Simulation summary

GFN1-xTB (tight binding) run on ordered Sn₀.₃₇₅Ge₀.₃₇₅Si₀.₂₅ (P3m1), (112̄0) in-plane biaxial strain of -0.5% finished: E_strain = 0.412 meV atom⁻¹, mean in-plane stress (negative in compression) = -0.512 GPa
PET-OMAD-S (machine-learned potential) run on As2 O1 Sr4 (I4/mmm), [110] axis strained uniaxially by +1.5% finished: E_strain = 1.501 meV atom⁻¹, uniaxial normal stress (compression negative) = 1.202 GPa
GFN1-xTB (tight binding) run on N5 Nb1 Ti4 (C2/m), [100] axis strained uniaxially by -1% finished: E_strain = 0.805 meV atom⁻¹, uniaxial normal stress (compression negative) = -3.025 GPa
PET-OMat-S (machine-learned potential) run on C4 Hf1 Nb1 Ta2 (Cmmm), [100] axis strained uniaxially by +3% finished: E_strain = 13.00 meV atom⁻¹, uniaxial normal stress (compression negative) = 11.96 GPa
PBE run on C5 Si3 (P4̄3m), (001) in-plane biaxial strain of -2.25% finished: E_strain = 15.79 meV atom⁻¹, mean in-plane stress (negative in compression) = -12.44 GPa
MACE-MPA-0 (machine-learned potential) run on Ba3 Hf1 O9 Ti2 (P4mm), [001] axis strained uniaxially by -2% finished: E_strain = 2.432 meV atom⁻¹, uniaxial normal stress (compression negative) = -3.650 GPa
r2SCAN run on TiWO5 (Pmm2), -1.6% uniaxial strain along [010] finished: E_strain = 2.588 meV atom⁻¹, uniaxial normal stress (compression negative) = -3.654 GPa
PET-OMAD-S (machine-learned potential) run on stannite Cu₂CdSnTe₄, (001) in-plane biaxial strain of -1.2% finished: E_strain = 1.319 meV atom⁻¹, mean in-plane stress (negative in compression) = -0.603 GPa
SevenNet-l3i5 (machine-learned potential) run on marcasite-type iron diselenide, biaxially strained by +2% in the (010) plane, cell otherwise fixed finished: E_strain = 10.75 meV atom⁻¹, mean in-plane stress (negative in compression) = 5.021 GPa
PET-MAD-S 1.6 (machine-learned potential) run on lonsdaleite germanium, (0001) in-plane biaxial strain of -2.4% finished: E_strain = 12.96 meV atom⁻¹, mean in-plane stress (negative in compression) = -3.957 GPa
CHGNet 0.3.0 (machine-learned potential) run on ordered Hf₀.₂₅Zr₀.₂₅Ti₀.₅GeSi (C222), [010] axis strained uniaxially by -0.75% finished: E_strain = 0.446 meV atom⁻¹, uniaxial normal stress (compression negative) = -1.171 GPa
PET-OMAD-S (machine-learned potential) run on PbGe (F-43m), -1.6% uniaxial strain along [111] finished: E_strain = 1.237 meV atom⁻¹, uniaxial normal stress (compression negative) = -0.758 GPa
LDA run on WGeSi (Cmcm), +0.8% uniaxial strain along [100] finished: E_strain = 1.176 meV atom⁻¹, uniaxial normal stress (compression negative) = 3.459 GPa
bond-order (force field) run on Cd3Se2Te (Cmc21), -1.2% uniaxial strain along [100] finished: E_strain = 0.314 meV atom⁻¹, uniaxial normal stress (compression negative) = -0.376 GPa
PET-OMat-S (machine-learned potential) run on ordered GaP₀.₂₅As₀.₇₅ (R3m), (0001) in-plane biaxial strain of -0.5% finished: E_strain = 0.502 meV atom⁻¹, mean in-plane stress (negative in compression) = -0.725 GPa
r2SCAN run on β-sodium bisulfate, +3.6% [100]/[010] shear strain finished: E_strain = 1.152 meV atom⁻¹, shear stress τ = 0.883 GPa
PET-OMat-S (machine-learned potential) run on KLaSn2O6 (P4/mmm), +1.6% biaxial strain in the (001) plane finished: E_strain = 5.996 meV atom⁻¹, mean in-plane stress (negative in compression) = 4.207 GPa
r2SCAN run on O8 Si1 Zr3 (P4̄3m), [110] axis strained uniaxially by +2.4% finished: E_strain = 4.701 meV atom⁻¹, uniaxial normal stress (compression negative) = 5.887 GPa
PET-OMat-S (machine-learned potential) run on As1 I1 Mg2 (P3m1), (101̄0) in-plane biaxial strain of -0.75% finished: E_strain = 0.847 meV atom⁻¹, mean in-plane stress (negative in compression) = -0.666 GPa
PET-OMat-S (machine-learned potential) run on FeCoPtNi (Pmmm), +1.6% uniaxial strain along [001], other dimensions held finished: E_strain = 2.906 meV atom⁻¹, uniaxial normal stress (compression negative) = 4.630 GPa
PBE run on In6AlSb7 (R3), -3.6% biaxial strain in the (0001) plane (remark: doubtful) finished: E_strain = 25.40 meV atom⁻¹
PET-OMat-S+D3(BJ) (machine-learned potential) run on Al3 As1 Ga3 P5 (P3m1), (0001) in-plane biaxial strain of +1% finished: E_strain = 2.490 meV atom⁻¹, mean in-plane stress (negative in compression) = 1.876 GPa
SevenNet-0 (machine-learned potential) run on Ga2AlBN4 (Pm), -1% biaxial strain in the (001) plane finished: E_strain = 2.626 meV atom⁻¹, mean in-plane stress (negative in compression) = -4.330 GPa
rigid-ion Morse (force field) run on lithium metatitanate (C2/c), (001) in-plane biaxial strain of -0.8% finished: E_strain = 0.984 meV atom⁻¹, mean in-plane stress (negative in compression) = -2.241 GPa
PET-MAD-S 1.6 (machine-learned potential) run on zinc-blende InP (F-43m), -1.2% biaxial strain in the (110) plane finished: E_strain = 2.845 meV atom⁻¹, mean in-plane stress (negative in compression) = -1.493 GPa
MACE-MPA-0 (machine-learned potential) run on ordered Sn₀.₅Si₀.₅O₂ (Cmmm), [100] axis strained uniaxially by +1% finished: E_strain = 1.218 meV atom⁻¹, uniaxial normal stress (compression negative) = 3.811 GPa
r2SCAN run on Ga2InBAs4 (Pm), +3.6% biaxial strain in the (001) plane finished: E_strain = 27.25 meV atom⁻¹, mean in-plane stress (negative in compression) = 5.258 GPa
r2SCAN run on Al1 As1 B1 N1 (R3m), (0001) in-plane biaxial strain of -2.25% finished: E_strain = 17.49 meV atom⁻¹, mean in-plane stress (negative in compression) = -10.44 GPa
LDA run on Ge2 Sb1 Sc1 Te5 (P3m1), (0001) in-plane biaxial strain of -2% finished: E_strain = 6.529 meV atom⁻¹, mean in-plane stress (negative in compression) = -1.934 GPa
PBE run on hcp silver (P6₃/mmc), (0001) in-plane biaxial strain of -3.6% (remark: doubtful) finished: E_strain = 28.97 meV atom⁻¹
PET-OMat-S (machine-learned potential) run on MnP-type NiSi (Pnma), -2% biaxial strain in the (001) plane finished: E_strain = 8.320 meV atom⁻¹, mean in-plane stress (negative in compression) = -5.579 GPa
Stillinger-Weber (force field) run on sphalerite (zinc sulfide), +0.75% [001]/[110] shear strain finished: E_strain = 0.083 meV atom⁻¹, shear stress τ = 0.218 GPa